Calculated properties

Q: What does PET-MAD-S 1.6+D3(BJ) (machine-learned potential) give for Ca6SeTe5 (C2/m)?
A: The Hill-averaged shear modulus G_H is 28.48 GPa, the Hill Young's modulus E_H is 69.87 GPa, the highest Gamma-point phonon wavenumber of the calculated cell is 234.8 cm-1, the VRH Poisson's ratio is 0.227, the aggregate compressional wave velocity V_P is 4.327 km/s and the polycrystalline shear wave velocity is 2.572 km/s.